- MgMo2O4 [Fd-3m], (211) surface: r2SCAN+U+rVV10 (remark: may be polar) specific surface energy 2.1 J/m^2